Calculated properties

Compound & Space group & System & Functional & Remark & Result \\
\hline
tetragonal HfSiO$_{4}$ (hafnium(IV) silicate) & I4$_{1}$/amd & oxygen-site nitrogen neighboring silicon-site aluminum & DFT-r2SCAN & - & binding energy (isolated defects minus complex) for (Al$_{Si}$-N$_{O}$)$^{•••}$ from Al$_{Si}$′ + N$_{O}^{••••}$ 4.15 eV; binding energy (isolated defects minus complex) for (Al$_{Si}$-N$_{O}$)′ from Al$_{Si}$′ + N$_{O}^{×}$ -0.28 eV; binding energy (isolated defects minus complex) for (Al$_{Si}$-N$_{O}$)′′ from Al$_{Si}$′ + N$_{O}$′ -1.01 eV \\
alpha-quartz SiO2 & P3221 & F on O's site next to Mg on Si's site & PBE0 & the host may rearrange around F_O–Mg_Si(+1); the host may rearrange around Mg_Si(0) & binding energy (isolated defects minus complex) for (F$_{O}$-Mg$_{Si}$)$^{•}$ from F$_{O}^{•}$ + Mg$_{Si}^{×}$ 2.15 eV \\